Crystal	Symmetry	Method	Plasma frequency [eV]	Square root of the mean-square Fermi velocity [×10⁵ m/s]	Interconnect figure of merit ρλ [×10⁻¹⁶ Ω m²]	Minimum plasma frequency [eV]	Maximum plasma frequency [eV]	ρ_0λ along the best axis [×10⁻¹⁶ Ω m²]
ordered Sr1.5Ca1.5Ga2	Amm2	r²SCAN	2.56	3.10	25.3	2.09	2.94	21.1
Ti2Se3	Cc	r²SCAN	1.89	2.69	37.9	0.56	2.31	25.8